Simulation summary

formula  space group  system  functional  density of states within about 0.4 eV of the Fermi level [states/eV per atom]  spin polarisation near the Fermi level [%]  net spin moment of the cell [μB]  largest spin moment on one atom [μB]
MnFe$_5$Ni$_6$  P4/mmm, #123  cobalt atom occupying a nickel lattice site (Co$_\text{Ni}$) (site 1 of 3), 16.7% Co-doped  HSE06  0.333  -35.92  25.93  3.958